DFT results

FeCo3 (I4/mmm)
functional: DFT-r2SCAN
bulk elastic modulus: 203 GPa